rhombohedral nickel(II) telluride (R3m), 2D form, layer count 3
functional: r²SCAN+rVV10+SOC
work function: 4.75 eV

tetragonal Cr₂Co(001) surface (I4/mmm), 11.1-Å-thick slab
functional: optB88-vdW
work function: 4.98 eV

V2W (P63/mmc), (10-10) surface, 4.2 Å film
functional: r²SCAN+SOC
work function: 4.35 eV

Ti3In, (001) film, about 10 Å thick ({10-10} on the underlying hexagonal axes), with Ga for the outermost In
functional: r²SCAN
work function: 4.04 eV

tetragonal cobalt monoboride(110) surface (I4₁/amd), 5.2-Å-thick slab
functional: HSE
work function: 5.08 eV

BaAu₄As₂, (100)-oriented film, thickness t ≈ 12 Å (ordered-cell indices), Hg substitution at the outermost Au sites
functional: GGA-PBEsol
work function: 4.38 eV

tetragonal La₂H₅(110) surface (I4₁/amd), 3.9-Å-thick slab
functional: LDA
work function: 2.53 eV

rhombohedral YZrP₂(10-10) surface (R-3m), 6.6-Å-thick slab
functional: GGA-PBEsol
work function: 3.78 eV